Simulation summary

| compound | space group | functional | result |
|---|---|---|---|
| V3S4 | C2/m, no. 12 | HSE06 | calculated Eg (direct) 0.41 eV |
| AsTe2Se6 | C2/m, no. 12 | isotropic Eliashberg theory in PBEsol | superconducting Tc within the isotropic approximation to Eliashberg theory 1.0 K |
| La6N5 | C2/m, no. 12 | r2SCAN+rVV10 | maximum local magnetic moment 0.03 μ_B; saturation magnetization 0.06 T; modulus of the electron spin polarization P(EF) 1 % |
| Ge2SiSe6 | C2/c, no. 15 | r2SCAN+rVV10 | E_f -0.32 eV per atom |